Computed values

Within r2SCAN, Ca$_3$CuAl$_3$Ge$_2$ [P$\bar{6}$2m] is found to have a ρ$_{calc}$ of 3.736 g/cm³, a mean nearest-neighbour distance of 2.786 Å, a lattice parameter a of 6.966 Å, a cell parameter along the c axis of 4.336 Å and a mean distance between the copper site and the 9 closest atoms of 2.777 Å.